Calculated properties

ordered Sn0.2Ge0.8 [I4_1/a, tetragonal] by PBEsol => stiffness matrix element C33 99.54 GPa, stiffness matrix element C44 49.26 GPa, Poisson's ratio (Voigt–Reuss–Hill average) 0.231, estimated Vickers hardness (empirical correlation) 5.991 GPa, longitudinal acoustic velocity (polycrystalline average) 4.569 km/s, polycrystalline transverse sound velocity 2.703 km/s
scheelite-type MoO4Sr [I4_1/a, tetragonal] by PBEsol => stiffness matrix element C33 105.0 GPa, stiffness matrix element C44 34.22 GPa, Poisson's ratio (Voigt–Reuss–Hill average) 0.297, longitudinal acoustic velocity (polycrystalline average) 4.960 km/s, polycrystalline transverse sound velocity 2.667 km/s, elastic Debye temperature θD 364.8 K [observed: C33 = 104 GPa (tetragonal, single crystal, 298 K), C44 = 34.9 GPa (tetragonal, single crystal, 298 K), Poisson's ratio = 0.301 (Hill average from single-crystal elastic constants, ultrasonic pulse), longitudinal speed of sound = 5.079 km/s (Hill average from single-crystal elastic constants, ultrasonic pulse), transverse speed of sound = 2.712 km/s (Hill average from single-crystal elastic constants, ultrasonic pulse), Debye temperature = 252 K (scheelite, from elastic constants)]
BaCu2Si2Sr [P-3m1, trigonal] by PBEsol => stiffness matrix element C33 89.79 GPa, stiffness matrix element C44 29.35 GPa, Poisson's ratio (Voigt–Reuss–Hill average) 0.305, longitudinal acoustic velocity (polycrystalline average) 4.396 km/s, polycrystalline transverse sound velocity 2.329 km/s, elastic Debye temperature θD 272.4 K
Cd2GeP4Si [I-4, tetragonal] by PBEsol => stiffness matrix element C33 103.3 GPa, stiffness matrix element C44 51.78 GPa, Poisson's ratio (Voigt–Reuss–Hill average) 0.288, longitudinal acoustic velocity (polycrystalline average) 5.469 km/s, polycrystalline transverse sound velocity 2.986 km/s, elastic Debye temperature θD 356.2 K
infinite-layer CuO2Sr [P4/mmm, tetragonal] by PBEsol => stiffness matrix element C33 174.7 GPa, stiffness matrix element C44 54.61 GPa, Poisson's ratio (Voigt–Reuss–Hill average) 0.257, longitudinal acoustic velocity (polycrystalline average) 6.104 km/s, polycrystalline transverse sound velocity 3.490 km/s, elastic Debye temperature θD 490.9 K
AsBNb2 [P6_3/mmc, hexagonal] by PBEsol => stiffness matrix element C33 366.9 GPa, stiffness matrix element C44 199.0 GPa, Poisson's ratio (Voigt–Reuss–Hill average) 0.237, longitudinal acoustic velocity (polycrystalline average) 6.991 km/s, polycrystalline transverse sound velocity 4.106 km/s, elastic Debye temperature θD 555.0 K
AlCN2Ti4 [P6_3/mmc, hexagonal] by PBEsol => stiffness matrix element C33 365.1 GPa, stiffness matrix element C44 152.3 GPa, Poisson's ratio (Voigt–Reuss–Hill average) 0.205
Al4Cu5 [I4/mmm, tetragonal] by PBEsol => stiffness matrix element C33 190.8 GPa, stiffness matrix element C44 44.24 GPa, Poisson's ratio (Voigt–Reuss–Hill average) 0.364, longitudinal acoustic velocity (polycrystalline average) 5.437 km/s, polycrystalline transverse sound velocity 2.516 km/s, elastic Debye temperature θD 360.5 K
Ti2Ni2Al [P4/mbm] by PBEsol => stiffness matrix element C33 237.2 GPa, stiffness matrix element C44 79.52 GPa, Poisson's ratio (Voigt–Reuss–Hill average) 0.304, longitudinal acoustic velocity (polycrystalline average) 6.657 km/s, polycrystalline transverse sound velocity 3.529 km/s, elastic Debye temperature θD 492.0 K
Br4InK3 [I4/mmm, tetragonal] by r²SCAN => stiffness matrix element C33 39.46 GPa, stiffness matrix element C44 4.17 GPa, Poisson's ratio (Voigt–Reuss–Hill average) 0.302, longitudinal acoustic velocity (polycrystalline average) 2.927 km/s, polycrystalline transverse sound velocity 1.558 km/s, elastic Debye temperature θD 156.7 K
Ag2BeSiTe4 [I-4, tetragonal] by PBEsol => stiffness matrix element C33 66.26 GPa, stiffness matrix element C44 27.53 GPa, median photon energy of the optical transitions 3.511 eV, Poisson's ratio (Voigt–Reuss–Hill average) 0.327, longitudinal acoustic velocity (polycrystalline average) 3.743 km/s, polycrystalline transverse sound velocity 1.897 km/s
Zr4C3P [R-3m] by PBEsol => stiffness matrix element C33 369.3 GPa, stiffness matrix element C44 168.5 GPa, Poisson's ratio (Voigt–Reuss–Hill average) 0.214, longitudinal acoustic velocity (polycrystalline average) 7.903 km/s, polycrystalline transverse sound velocity 4.768 km/s, elastic Debye temperature θD 651.7 K
CoGe2Nb [P4/nmm, tetragonal] by PBEsol => stiffness matrix element C33 257.4 GPa, stiffness matrix element C44 121.5 GPa, Poisson's ratio (Voigt–Reuss–Hill average) 0.250, longitudinal acoustic velocity (polycrystalline average) 6.025 km/s, polycrystalline transverse sound velocity 3.477 km/s, elastic Debye temperature θD 472.1 K
Na2S4SnZn [I-42m, tetragonal] by PBEsol => stiffness matrix element C33 69.58 GPa, stiffness matrix element C44 2.77 GPa, highest Γ-point phonon frequency of the simulation cell 337.7 cm^-1, Poisson's ratio (Voigt–Reuss–Hill average) 0.408
Cu2CoBr4 [I-42m] by PBEsol => stiffness matrix element C33 34.07 GPa, stiffness matrix element C44 17.54 GPa, maximum spin magnetic moment on a single atom 2.244 Bohr magnetons, Poisson's ratio (Voigt–Reuss–Hill average) 0.296, longitudinal acoustic velocity (polycrystalline average) 2.847 km/s, polycrystalline transverse sound velocity 1.534 km/s
Ir2NiSi3Ti3 [P-62m, hexagonal] by r²SCAN => stiffness matrix element C33 274.2 GPa, stiffness matrix element C44 92.46 GPa, Poisson's ratio (Voigt–Reuss–Hill average) 0.343, longitudinal acoustic velocity (polycrystalline average) 5.855 km/s, polycrystalline transverse sound velocity 2.862 km/s, elastic Debye temperature θD 398.7 K
Rh3In2S2 [R-3m] by PBEsol => stiffness matrix element C33 180.2 GPa, stiffness matrix element C44 44.94 GPa, Poisson's ratio (Voigt–Reuss–Hill average) 0.291, longitudinal acoustic velocity (polycrystalline average) 4.829 km/s, polycrystalline transverse sound velocity 2.621 km/s, elastic Debye temperature θD 336.0 K
AlTa2W [P4/mmm, tetragonal] by PBEsol => stiffness matrix element C33 316.7 GPa, stiffness matrix element C44 114.3 GPa, Poisson's ratio (Voigt–Reuss–Hill average) 0.306, longitudinal acoustic velocity (polycrystalline average) 4.802 km/s, polycrystalline transverse sound velocity 2.537 km/s, elastic Debye temperature θD 331.5 K
Al3NiRhRu [P4mm, tetragonal] by N12 => stiffness matrix element C33 338.8 GPa, stiffness matrix element C44 122.5 GPa, Poisson's ratio (Voigt–Reuss–Hill average) 0.261
Cr2O11Ta2 [R-3m, rhombohedral] by rVV10 => stiffness matrix element C33 24.72 GPa, stiffness matrix element C44 39.12 GPa, Poisson's ratio (Voigt–Reuss–Hill average) 0.186
Ru3Pt2Ni [P3m1] by PBEsol => stiffness matrix element C33 486.9 GPa, stiffness matrix element C44 87.12 GPa, Poisson's ratio (Voigt–Reuss–Hill average) 0.333, longitudinal acoustic velocity (polycrystalline average) 5.416 km/s, polycrystalline transverse sound velocity 2.712 km/s, elastic Debye temperature θD 380.1 K
Ag3Sc2 [I4/mmm, tetragonal] by PBEsol => stiffness matrix element C33 135.8 GPa, stiffness matrix element C44 49.71 GPa, Poisson's ratio (Voigt–Reuss–Hill average) 0.342
Co4Sn6Y [I-42m, tetragonal] by PBEsol => stiffness matrix element C33 213.8 GPa, stiffness matrix element C44 63.69 GPa, Poisson's ratio (Voigt–Reuss–Hill average) 0.283, longitudinal acoustic velocity (polycrystalline average) 4.791 km/s, polycrystalline transverse sound velocity 2.635 km/s, elastic Debye temperature θD 331.1 K
Al2HfTi2 [P4/mbm, tetragonal] by PBEsol => stiffness matrix element C33 184.9 GPa, stiffness matrix element C44 101.3 GPa, Poisson's ratio (Voigt–Reuss–Hill average) 0.217, longitudinal acoustic velocity (polycrystalline average) 6.063 km/s, polycrystalline transverse sound velocity 3.644 km/s, elastic Debye temperature θD 464.6 K